PBEsol gives the band of the Hf-N stretch of NH2 bonded to Hf (one mode per cell) at the reacting site before the step N-HfCl2(NH2)* + NH3 → N-HfCl(NH2)2* + HCl (earlier: HfCl4 binds at N-H and loses Cl as HCl, then NH3 replaces the grafted group's Cl with NH2, releasing HCl) on (0001)-oriented β-Si<sub>3</sub>N<sub>4</sub> with 6.0 NH<sub>2</sub> and 6.0 NH surface species per nm² (1.5 nm² cell) a mean length of the bonds involved in the stretch of 2.118 Å.